Relaxed structures from a DFT study of interstitial Cl in Ge4SeS3 (P-1)

They can include metastable forms and reference structures, such as a clean host or a free molecule. Learned potentials proposed many of the starting structures, and made any amorphous part.

A periodic cell (ClGe32S24Se8, net moment 1 μB), relaxed in HSE06:
65
Lattice="2.3529 -11.3034 -0.0003 -11.5463 -0.0593 -0.0006 -3.515 2.8268 -10.6645" pbc="T T T"
Ge -4.709 -4.497 -9.588
Ge -2.401 -1.609 -9.489
Ge -12.512 -7.683 -9.388
Ge -6.816 -7.466 -9.433
S -12.479 -5.271 -9.39
Ge -10.121 -4.704 -9.382
Ge -8.055 -1.808 -9.363
Ge -11.448 0.98 -9.369
Ge -5.662 1.003 -9.309
S -7.007 -5.035 -9.16
S -9.164 -7.926 -9.078
S -3.361 -7.878 -9.065
S -4.765 -2.092 -9.064
S -13.879 0.732 -9.126
S -10.431 -2.302 -9.039
S -8.061 0.61 -9.042
Ge -2.21 -4.099 -7.749
S -4.251 -5.002 -7.149
S -9.647 -5.13 -7.044
S -10.903 0.584 -7.01
S -5.133 0.652 -6.957
Se -6.29 -7.826 -6.944
Se -0.499 -7.83 -6.907
Se -7.585 -2.184 -6.879
Se -1.914 -1.784 -6.89
Ge -7.323 -4.728 -6.766
Ge -9.534 -7.51 -6.705
Ge -3.79 -7.35 -6.729
Ge -10.879 -1.811 -6.685
Ge -5.07 -1.746 -6.661
Ge -8.532 0.946 -6.691
Ge -2.731 0.984 -6.741
Cl -1.095 -4.904 -6.054
Ge -9.873 -9.595 -3.983
Ge -7.629 -6.809 -3.971
Ge -4.073 -9.541 -3.942
Ge -5.267 -3.873 -3.872
Ge -8.822 -1.2 -3.91
Ge -3.062 -1.14 -3.874
Ge -1.873 -6.811 -3.836
Ge -10.994 -3.893 -3.783
S -7.497 -9.217 -3.672
Se -10.898 -6.449 -3.668
Se -5.114 -6.403 -3.736
Se -12.097 -0.815 -3.692
Se -6.323 -0.763 -3.7
S -1.703 -9.218 -3.597
S -8.608 -3.582 -3.549
S -2.914 -3.512 -3.517
S -4.585 -9.202 -1.599
S 1.213 -9.219 -1.63
S -7.98 -6.412 -1.604
S -9.212 -0.726 -1.566
S -2.288 -6.341 -1.462
S -5.746 -3.551 -1.507
S -3.454 -0.693 -1.517
S 0.012 -3.524 -1.421
Ge -6.975 -9.602 -1.328
Ge -1.164 -9.586 -1.279
Ge -10.335 -6.881 -1.213
Ge -4.676 -6.791 -1.231
Ge -8.113 -4.01 -1.228
Ge -2.403 -3.908 -1.175
Ge -11.578 -1.146 -1.19
Ge -5.824 -1.131 -1.207

A periodic cell (ClGe32S24Se8, charge +3), relaxed in HSE06:
65
Lattice="2.3529 -11.3034 -0.0003 -11.5463 -0.0593 -0.0006 -3.515 2.8268 -10.6645" pbc="T T T"
Ge -12.706 -7.171 -10.03
Ge -6.761 -7.339 -9.538
Ge -4.623 -4.398 -9.523
Ge -13.758 -1.815 -9.472
Ge -10.281 -4.602 -9.405
Ge -7.995 -1.768 -9.427
Ge -11.256 0.951 -9.42
Ge -5.588 1.033 -9.328
S -9.024 -7.901 -9.199
S -4.653 -2.024 -9.183
S -13.679 0.567 -9.212
S -12.691 -4.925 -9.137
S -6.945 -4.923 -9.127
S -10.376 -2.199 -9.109
S -7.967 0.662 -9.085
S -3.414 -7.776 -9.042
Cl -11.619 -8.029 -7.513
Ge -4.181 -6.897 -7.095
S -9.746 -5.075 -7.071
S -4.083 -4.675 -7.114
Se -1.762 -2.011 -6.961
S -10.77 0.617 -7.042
S -4.971 0.667 -7.034
Se -6.352 -7.766 -6.909
Ge -9.398 -7.444 -6.88
Se -7.519 -2.091 -6.939
Ge -2.546 0.801 -6.88
Ge -10.746 -1.79 -6.751
Ge -4.969 -1.728 -6.779
Ge -7.394 -4.619 -6.727
Ge -1.627 -4.608 -6.736
Ge -8.39 0.898 -6.735
Se -2.372 -7.445 -5.749
Ge -9.763 -9.597 -3.999
Ge -11.123 -3.825 -3.999
Ge -5.366 -3.812 -3.966
Ge -8.794 -1.145 -4.007
Ge -3.026 -1.088 -3.981
Ge -4.095 -9.534 -3.89
Ge -7.707 -6.803 -3.947
Se -12.035 -0.795 -3.807
Se -11.005 -6.443 -3.741
Se -5.259 -6.342 -3.728
S -8.731 -3.558 -3.7
S -2.943 -3.492 -3.718
Se -6.273 -0.744 -3.741
S -7.44 -9.209 -3.648
Ge -1.715 -7.072 -3.492
S -1.67 -9.322 -3.355
S -8.076 -6.338 -1.606
S -2.458 -6.224 -1.578
S -5.79 -3.526 -1.609
S -0.025 -3.486 -1.635
S -3.369 -0.781 -1.571
S -9.158 -0.747 -1.64
S -4.612 -9.161 -1.529
S 1.257 -9.155 -1.527
Ge -2.437 -3.708 -1.382
Ge -6.944 -9.668 -1.331
Ge -4.873 -6.746 -1.252
Ge -8.19 -3.9 -1.347
Ge -11.531 -1.147 -1.333
Ge -5.783 -1.13 -1.269
Ge -10.383 -6.765 -1.168
Ge -1.099 -9.734 -1.042

A periodic cell (ClGe32S24Se8, charge +2, net moment 1 μB), relaxed in HSE06:
65
Lattice="2.3529 -11.3034 -0.0003 -11.5463 -0.0593 -0.0006 -3.515 2.8268 -10.6645" pbc="T T T"
Ge -12.734 -7.185 -10.072
Ge -6.942 -7.276 -9.719
Ge -4.678 -4.379 -9.655
Ge -10.263 -4.622 -9.379
Ge -13.717 -1.839 -9.447
Ge -7.954 -1.782 -9.397
Ge -11.282 0.973 -9.401
Ge -5.588 0.984 -9.405
S -3.48 -7.815 -9.28
S -9.178 -7.893 -9.192
S -4.605 -2.028 -9.176
S -13.672 0.556 -9.155
S -12.679 -4.943 -9.14
S -6.992 -4.874 -9.124
S -10.332 -2.21 -9.082
S -7.953 0.642 -9.087
Cl -11.663 -8.018 -7.257
Ge -4.201 -6.973 -7.316
S -4.08 -4.757 -7.189
Se -6.408 -7.741 -7.068
S -4.941 0.602 -7.085
S -9.743 -5.077 -7.042
S -10.765 0.615 -7.032
Se -7.477 -2.098 -6.91
Se -1.698 -2.13 -6.934
Ge -9.392 -7.455 -6.841
Ge -1.651 -4.693 -6.771
Ge -4.926 -1.785 -6.779
Ge -2.553 0.819 -6.827
Ge -7.375 -4.636 -6.711
Ge -10.687 -1.8 -6.726
Ge -8.393 0.995 -6.744
Se -2.775 -7.89 -5.818
Ge -9.774 -9.579 -3.966
Ge -11.035 -3.882 -3.993
Ge -8.742 -1.135 -3.998
Ge -3.016 -1.094 -3.97
Ge -7.663 -6.764 -3.912
Ge -5.303 -3.84 -3.929
Ge -4.13 -9.476 -3.819
Se -10.917 -6.452 -3.753
Se -12.023 -0.785 -3.783
Se -6.232 -0.746 -3.751
Ge -1.84 -6.799 -3.677
S -8.664 -3.54 -3.673
S -7.447 -9.176 -3.625
Se -5.185 -6.366 -3.644
S -2.908 -3.497 -3.649
S -1.721 -9.147 -3.412
S -8.059 -6.318 -1.568
S -5.746 -3.523 -1.574
S 0.039 -3.51 -1.621
S -9.144 -0.719 -1.629
S -3.398 -0.701 -1.597
S 1.228 -9.119 -1.522
S -4.621 -9.132 -1.385
S -2.378 -6.21 -1.416
Ge -6.959 -9.635 -1.298
Ge -8.144 -3.888 -1.316
Ge -2.381 -3.764 -1.301
Ge -11.501 -1.173 -1.335
Ge -5.777 -1.114 -1.291
Ge -10.403 -6.708 -1.249
Ge -1.175 -9.636 -1.133
Ge -4.784 -6.678 -1.141

A periodic cell (ClGe32S24Se8, charge +1), relaxed in DD-RSH-CAM:
65
Lattice="2.3529 -11.3034 -0.0003 -11.5463 -0.0593 -0.0006 -3.515 2.8268 -10.6645" pbc="T T T"
Ge -4.766 -4.458 -9.782
Ge -2.444 -1.551 -9.744
Ge -1.018 -7.573 -9.396
Ge -6.806 -7.465 -9.435
Ge -10.149 -4.665 -9.358
Ge -8.004 -1.796 -9.392
Ge -11.412 0.97 -9.367
S -12.636 -5.106 -9.293
Ge -5.658 0.973 -9.33
S -7.02 -5.033 -9.163
S -13.863 0.728 -9.16
S -9.145 -7.939 -9.069
S -3.372 -7.905 -9.068
S -10.376 -2.28 -9.064
S -4.769 -2.083 -9.129
S -8.053 0.618 -9.051
Ge -2.114 -4.208 -7.508
S -4.161 -4.985 -7.253
Se -1.868 -1.926 -7.056
S -9.639 -5.129 -7.027
S -10.897 0.556 -6.999
S -5.127 0.637 -6.971
Se -0.479 -7.885 -6.915
Se -6.272 -7.801 -6.932
Se -7.575 -2.165 -6.892
Ge -7.32 -4.704 -6.757
Ge -2.732 0.942 -6.772
Ge -9.506 -7.528 -6.702
Ge -3.76 -7.383 -6.731
Ge -10.789 -1.844 -6.706
Ge -5.046 -1.763 -6.695
Ge -8.514 0.95 -6.684
Cl -1.026 -5.022 -5.887
Ge -9.888 -9.582 -3.961
Ge -7.661 -6.797 -3.953
Ge -4.078 -9.551 -3.929
Ge -5.29 -3.864 -3.863
Ge -8.812 -1.189 -3.91
Ge -3.072 -1.137 -3.877
Ge -1.905 -6.865 -3.786
Ge -10.964 -3.871 -3.757
S -7.515 -9.203 -3.666
Se -10.916 -6.451 -3.653
Se -5.141 -6.397 -3.724
Se -12.1 -0.814 -3.707
Se -6.312 -0.768 -3.692
S -1.7 -9.249 -3.562
S -8.592 -3.578 -3.526
S -2.928 -3.512 -3.523
S -4.61 -9.196 -1.585
S 1.21 -9.201 -1.584
S -8.008 -6.405 -1.569
S -9.219 -0.707 -1.569
S -5.733 -3.556 -1.489
S -3.434 -0.718 -1.508
S -2.341 -6.326 -1.43
S -0.017 -3.473 -1.406
Ge -6.995 -9.59 -1.32
Ge -1.163 -9.618 -1.246
Ge -10.374 -6.852 -1.226
Ge -4.734 -6.792 -1.223
Ge -8.099 -4 -1.204
Ge -2.457 -3.867 -1.172
Ge -11.587 -1.084 -1.209
Ge -5.812 -1.134 -1.183

A periodic cell (ClGe32S24Se8, charge -1), relaxed in DD-RSH-CAM:
65
Lattice="2.3529 -11.3034 -0.0003 -11.5463 -0.0593 -0.0006 -3.515 2.8268 -10.6645" pbc="T T T"
Ge -6.91 -7.408 -9.407
Ge -8.092 -1.727 -9.374
Ge -2.271 -1.737 -9.368
Ge -1.14 -7.44 -9.313
Ge -4.549 -4.608 -9.309
Ge -11.508 1.038 -9.339
Ge -5.768 1.088 -9.321
Ge -10.258 -4.585 -9.234
S -9.257 -7.856 -8.996
S -3.538 -7.811 -8.998
S -12.686 -5.044 -8.99
S -6.943 -4.981 -9.023
S -10.448 -2.153 -9
S -4.646 -2.183 -9.03
S -13.893 0.615 -9.018
S -8.138 0.673 -9
S -11.026 0.665 -6.984
S -5.207 0.661 -6.972
Se -6.401 -7.733 -6.915
S -9.773 -5.011 -6.882
S -4.002 -4.998 -6.947
Se -7.558 -2.114 -6.881
Se -1.776 -2.108 -6.867
Se -0.627 -7.749 -6.815
Ge -1.628 -4.642 -6.656
Ge -5.045 -1.735 -6.663
Ge -9.632 -7.431 -6.641
Ge -3.895 -7.397 -6.648
Ge -7.4 -4.647 -6.629
Ge -10.823 -1.721 -6.641
Ge -2.83 1.023 -6.63
Ge -8.679 1.058 -6.609
S -7.896 -8.879 -4.068
Ge -4.008 -9.565 -3.985
Ge -10.154 -9.496 -3.994
Ge -1.943 -6.725 -3.959
Ge -7.817 -6.535 -3.959
Ge -11.077 -3.867 -3.959
Ge -5.318 -3.893 -3.884
Ge -8.758 -1.244 -3.935
Ge -3.026 -1.076 -3.878
S -1.682 -9.13 -3.711
Se -10.979 -6.391 -3.717
Se -5.23 -6.43 -3.679
S -8.683 -3.639 -3.684
Se -6.223 -0.812 -3.739
Se -12.046 -0.71 -3.671
S -2.949 -3.481 -3.593
Ge -6.399 -10.109 -2.532
S -4.294 -9.214 -1.57
S 1.049 -9.092 -1.623
S -8.145 -6.29 -1.578
S -2.298 -6.302 -1.577
S -0.014 -3.529 -1.576
S -5.818 -3.54 -1.531
S -9.083 -1.096 -1.499
S -3.453 -0.623 -1.528
Ge -1.294 -9.472 -1.327
Ge -8.26 -3.89 -1.294
Ge -2.4 -3.899 -1.258
Ge -4.641 -6.862 -1.2
Ge 1.056 -6.694 -1.216
Ge -11.452 -1.183 -1.178
Ge -5.819 -1.12 -1.217
Cl -7.507 -9.242 -0.821

A periodic cell (ClGe32S24Se8, net moment 1 μB), relaxed in DD-RSH-CAM:
65
Lattice="2.3529 -11.3034 -0.0003 -11.5463 -0.0593 -0.0006 -3.515 2.8268 -10.6645" pbc="T T T"
Ge -4.706 -4.495 -9.599
Ge -2.406 -1.612 -9.501
Ge -12.513 -7.684 -9.395
Ge -6.817 -7.467 -9.444
S -12.483 -5.269 -9.395
Ge -10.12 -4.707 -9.388
Ge -8.057 -1.808 -9.372
Ge -11.447 0.978 -9.375
Ge -5.661 1.001 -9.314
S -7.009 -5.035 -9.165
S -9.166 -7.927 -9.082
S -3.362 -7.877 -9.067
S -4.772 -2.089 -9.066
S -13.88 0.735 -9.131
S -10.434 -2.304 -9.041
S -8.061 0.611 -9.046
Ge -2.214 -4.096 -7.755
S -4.252 -4.998 -7.146
S -9.647 -5.131 -7.044
S -10.902 0.583 -7.008
S -5.131 0.653 -6.954
Se -6.292 -7.823 -6.944
Se -0.501 -7.831 -6.906
Se -7.59 -2.183 -6.878
Se -1.921 -1.782 -6.887
Ge -7.321 -4.729 -6.764
Ge -9.53 -7.512 -6.7
Ge -3.787 -7.348 -6.723
Ge -10.878 -1.814 -6.679
Ge -5.069 -1.747 -6.654
Ge -8.53 0.945 -6.687
Ge -2.728 0.981 -6.74
Cl -1.095 -4.902 -6.059
Ge -9.876 -9.593 -3.988
Ge -7.631 -6.808 -3.976
Ge -4.074 -9.538 -3.946
Ge -5.269 -3.871 -3.875
Ge -8.824 -1.201 -3.914
Ge -3.063 -1.141 -3.877
Ge -1.874 -6.81 -3.841
Ge -10.994 -3.892 -3.784
S -7.498 -9.218 -3.676
Se -10.895 -6.452 -3.671
Se -5.111 -6.404 -3.736
Se -12.094 -0.816 -3.688
Se -6.322 -0.763 -3.699
S -1.703 -9.217 -3.599
S -8.608 -3.583 -3.548
S -2.914 -3.514 -3.517
S -4.583 -9.204 -1.596
S 1.214 -9.221 -1.627
S -7.976 -6.413 -1.601
S -9.208 -0.725 -1.564
S -2.284 -6.341 -1.459
S -5.744 -3.552 -1.5
S -3.452 -0.692 -1.513
S 0.015 -3.526 -1.415
Ge -6.975 -9.6 -1.325
Ge -1.166 -9.584 -1.274
Ge -10.333 -6.882 -1.205
Ge -4.675 -6.792 -1.221
Ge -8.113 -4.01 -1.22
Ge -2.403 -3.907 -1.168
Ge -11.575 -1.145 -1.179
Ge -5.823 -1.131 -1.197

A periodic cell (ClGe32S24Se8, charge +3), relaxed in DD-RSH-CAM with forces of up to 0.13 eV/Å left:
65
Lattice="2.3529 -11.3034 -0.0003 -11.5463 -0.0593 -0.0006 -3.515 2.8268 -10.6645" pbc="T T T"
Ge -12.701 -7.178 -10.041
Ge -6.764 -7.343 -9.55
Ge -4.623 -4.398 -9.528
Ge -13.757 -1.813 -9.479
Ge -10.281 -4.603 -9.407
Ge -7.995 -1.767 -9.435
Ge -11.255 0.948 -9.425
Ge -5.587 1.03 -9.332
S -9.029 -7.905 -9.204
S -4.655 -2.021 -9.185
S -13.68 0.569 -9.217
S -3.415 -7.779 -9.05
S -12.693 -4.928 -9.141
S -6.947 -4.924 -9.131
S -10.378 -2.198 -9.112
S -7.969 0.664 -9.09
Cl -11.618 -8.031 -7.518
Ge -4.187 -6.895 -7.102
S -9.748 -5.078 -7.068
S -4.084 -4.669 -7.114
Se -1.767 -2.007 -6.957
S -10.769 0.616 -7.041
S -4.967 0.671 -7.032
Se -6.363 -7.766 -6.908
Ge -9.4 -7.45 -6.877
Se -7.521 -2.088 -6.938
Ge -2.54 0.8 -6.877
Ge -4.966 -1.725 -6.774
Ge -7.395 -4.62 -6.724
Ge -1.626 -4.611 -6.734
Ge -10.743 -1.792 -6.746
Ge -8.387 0.896 -6.732
Se -2.362 -7.449 -5.755
Ge -9.765 -9.594 -4.009
Ge -11.126 -3.823 -4.003
Ge -5.368 -3.809 -3.97
Ge -8.796 -1.143 -4.011
Ge -3.028 -1.088 -3.985
Ge -4.097 -9.531 -3.894
Ge -7.71 -6.802 -3.95
Se -12.034 -0.796 -3.809
Se -11 -6.444 -3.744
Se -5.259 -6.342 -3.725
S -8.732 -3.558 -3.701
S -2.944 -3.493 -3.719
Se -6.27 -0.746 -3.741
S -7.441 -9.209 -3.648
Ge -1.714 -7.074 -3.481
S -1.67 -9.327 -3.354
S -8.074 -6.338 -1.603
S -2.456 -6.217 -1.565
S -5.789 -3.528 -1.606
S -0.024 -3.488 -1.63
S -3.366 -0.781 -1.568
S -9.155 -0.748 -1.637
S -4.609 -9.159 -1.525
S 1.259 -9.154 -1.526
Ge -2.438 -3.702 -1.375
Ge -6.942 -9.667 -1.327
Ge -8.192 -3.899 -1.342
Ge -11.53 -1.148 -1.327
Ge -5.781 -1.131 -1.262
Ge -10.385 -6.762 -1.157
Ge -4.873 -6.743 -1.239
Ge -1.1 -9.73 -1.036

A periodic cell (ClGe32S24Se8, charge +2, net moment 1 μB), relaxed in DD-RSH-CAM with forces of up to 0.12 eV/Å left:
65
Lattice="2.3529 -11.3034 -0.0003 -11.5463 -0.0593 -0.0006 -3.515 2.8268 -10.6645" pbc="T T T"
Ge -12.729 -7.19 -10.08
Ge -6.945 -7.278 -9.729
Ge -4.678 -4.378 -9.663
Ge -13.716 -1.839 -9.454
Ge -10.263 -4.623 -9.38
Ge -7.956 -1.782 -9.403
Ge -11.282 0.971 -9.407
Ge -5.587 0.98 -9.41
S -3.48 -7.819 -9.287
S -9.183 -7.895 -9.196
S -4.606 -2.025 -9.178
S -13.673 0.558 -9.16
S -12.681 -4.943 -9.143
S -6.994 -4.873 -9.126
S -10.334 -2.21 -9.084
S -7.954 0.643 -9.093
Cl -11.663 -8.02 -7.256
Ge -4.206 -6.969 -7.323
S -4.082 -4.75 -7.189
Se -6.417 -7.74 -7.066
S -4.938 0.602 -7.085
S -9.744 -5.08 -7.038
S -10.765 0.613 -7.031
Se -7.479 -2.095 -6.908
Se -1.7 -2.125 -6.931
Ge -9.394 -7.46 -6.838
Ge -1.651 -4.694 -6.769
Ge -4.923 -1.785 -6.775
Ge -2.547 0.816 -6.825
Ge -7.374 -4.637 -6.706
Ge -10.684 -1.802 -6.721
Ge -8.39 0.993 -6.742
Se -2.767 -7.898 -5.82
Ge -9.777 -9.577 -3.974
Ge -11.037 -3.882 -3.997
Ge -8.744 -1.133 -4.003
Ge -3.018 -1.093 -3.974
Ge -7.665 -6.762 -3.915
Ge -5.305 -3.838 -3.932
Ge -4.133 -9.473 -3.824
Se -10.912 -6.457 -3.757
Se -12.022 -0.787 -3.785
Se -6.228 -0.746 -3.751
Ge -1.84 -6.796 -3.674
S -8.665 -3.539 -3.674
S -7.449 -9.175 -3.627
Se -5.181 -6.367 -3.641
S -2.909 -3.498 -3.65
S -1.722 -9.148 -3.408
S -8.056 -6.318 -1.564
S -5.745 -3.526 -1.569
S 0.04 -3.512 -1.617
S -9.141 -0.719 -1.627
S -3.396 -0.7 -1.595
S 1.23 -9.117 -1.521
S -4.617 -9.131 -1.382
S -2.377 -6.207 -1.408
Ge -6.957 -9.633 -1.295
Ge -8.145 -3.887 -1.311
Ge -2.382 -3.761 -1.295
Ge -11.5 -1.174 -1.329
Ge -5.775 -1.114 -1.283
Ge -10.403 -6.704 -1.24
Ge -1.176 -9.634 -1.124
Ge -4.784 -6.676 -1.128
